First-principles data

Compound & Symmetry & Case & Functional & Result \\
\hline
HfSTe & P3m1 & - & rVV10 & electronic density of states near the Fermi level (within about 0.4 eV) 0.231 states/eV per atom \\
Al$_3$B$_5$N$_4$P$_4$ & Cm & - & LAK & electronic density of states near the Fermi level (within about 0.4 eV) 0.114 states/eV per atom \\
Cr$_2$VO$_6$ & Cmmm & - & DFT-PBEsol & electronic density of states near the Fermi level (within about 0.4 eV) 0.407 states/eV per atom; spin polarization near the Fermi level 84.68 %; maximum site-projected spin moment 2.250 Bohr magnetons; total-energy difference E − E(ordered P42/mnm) 1.827 meV per atom \\
MoWNb$_2$Se$_8$ & Pmm2 & biaxial ε$_∥$ = +1%, (010) plane & DFT (LDA) & electronic density of states near the Fermi level (within about 0.4 eV) 0.548 states/eV per atom \\
BiTl & P4/mmm & - & revPBE & electronic density of states near the Fermi level (within about 0.4 eV) 0.500 states/eV per atom \\
Al$_3$In$_3$P$_3$Sb$_2$As & P1 & - & PBE+D4 & electronic density of states near the Fermi level (within about 0.4 eV) 0.033 states/eV per atom \\
NiIr$_3$Si$_8$ & Pmmm & - & WC & electronic density of states near the Fermi level (within about 0.4 eV) 0.278 states/eV per atom \\
Ga$_2$Cu$_9$Au & P3m1 & - & AM05 & electronic density of states near the Fermi level (within about 0.4 eV) 0.296 states/eV per atom \\